Calculated properties

NaCd2GaSe2S2 (Fmm2) / rVV10 (remark: doubtful: it includes the strain energy of another functional's geometry) / energy of mixing from NaCd2GaS4 and NaCd2GaSe4 in the I-42m structure: 3.419 meV/atom